First-principles data

NiCuSe2 (#156) was studied in r2SCAN meta-GGA, where its E_form equals -0.17 eV atom⁻¹.